Simulation summary

compound, space group, method, computed band gap [eV]
SrSi2S5, I-42d, DFT-HSE06, 3.78